Simulation summary

DFT-PBEsol gives Ga4Al3P3As4 in Imm2 a formation energy of -0.40 eV/atom.

DFT-r2SCAN predicts that rhombohedral NiIrSr2 in R3m has a formation energy of -0.23 eV/atom.

DFT-PBEsol gives Ti8V3CrIr4 in Pm-3m a formation energy of -0.55 eV/atom.

r2SCAN+rVV10 predicts that monoclinic Au3Ag5 in P2/m has a formation energy of -0.05 eV/atom.

SevenNet-0 (machine-learned potential) gives orthorhombic Ga2IrBa in Cmcm (remark: doubtful: it relaxed to a cell whose proportions differ from the given one's by over 8%) a formation energy of -0.56 eV/atom.

DFT-r2SCAN predicts that rhombohedral Ag2LiPCl6 in R3 has a formation energy of -0.93 eV/atom.

DFT-PBEsol predicts that ZrTaAg8 in C2/m has a formation energy of 0.07 eV/atom.

LAK predicts that anti-ThCr2Si2-type BiLa2O2 (remark: doubtful: it includes the strain energy of another functional's geometry) has a formation energy of -2.96 eV/atom.

DFT-r2SCAN gives hexagonal BiIrZr6Sb in P-62c a formation energy of -0.69 eV/atom.

RPA@PBEsol gives cubic AlFeMnV in F-43m (remark: doubtful: it includes the strain energy of another functional's geometry) a formation energy of -0.30 eV/atom.

DFT-PBEsol predicts that Co6In2SnSb in P-6m2 has a formation energy of 0.12 eV/atom.

DFT-PBEsol predicts that trigonal Cr2InAlO8 in P-3m1 has a formation energy of -1.96 eV/atom.

DFT-PBEsol predicts that MnNiS2O8 in P-3m1 has a formation energy of -1.23 eV/atom.

PET-MAD-S 1.6 (machine-learned potential) gives trigonal PbMg2H6 in P-31m a formation energy of 0.06 eV/atom.

DFT-PBEsol predicts that Sn4CdTe5 in I4 has a formation energy of -0.27 eV/atom.

DFT-PBEsol gives orthorhombic LiPtLa2 in Pmc2_1 a formation energy of -0.50 eV/atom.